[r2SCAN+rVV10 and r2SCAN] strontium bismuth telluride SrBi₂Te₄ [#166]: strongest infrared line = 98 cm-1, strongest infrared line's intensity = 884 km/mol, total infrared intensity = 2049 km/mol, highest polar longitudinal frequency = 169 cm-1
[r2SCAN+U and HSE06] MnLaSrSbO₆ [#7]: strongest infrared line = 361 cm-1, strongest infrared line's intensity = 952 km/mol, total infrared intensity = 7451 km/mol, highest polar longitudinal frequency = 678 cm-1
[r2SCAN+rVV10 and r2SCAN] AgBSe2 [C2/m]: strongest infrared line = 771 cm-1, strongest infrared line's intensity = 936 km/mol, total infrared intensity = 1051 km/mol, highest polar longitudinal frequency = 819 cm-1
[r²SCAN] In₆TeO₁₂ [#148]: strongest infrared line = 393 cm-1, strongest infrared line's intensity = 2904 km/mol, total infrared intensity = 12885 km/mol, highest polar longitudinal frequency = 699 cm-1